Simulation summary

| formula | case | functional | remark | shortest bond from adsorbate Si to surface Rh [Å] | shortest bond from adsorbate H to surface Rh [Å] | shortest bond from adsorbate Cl to surface Si [Å] | longest Si-H bond length within the adsorbate [Å] | Si-Cl bond length within the adsorbate [Å] |
|---|---|---|---|---|---|---|---|---|
| SiH2Cl adsorbed on Si-terminated MnP-type RhSi(011) (axes b < a < c) precovered with 4.4 CH2CHCH2 per nm² | surface cell area 1.58 nm² | rev-vdW-DF2 | the layer rearranges into a higher form than its reference, and a lower one may exist | 2.29 | 1.80 | 2.49 | 1.64 | 2.26 |